Calculated properties

Crystal & Space group & Theory & Bulk modulus B [GPa] \\
\hline
CdPb$_{3}$S$_{4}$ & R$\bar{3}$m, rhombohedral & PET-MAD-S 1.6 (machine-learned potential) & 61 \\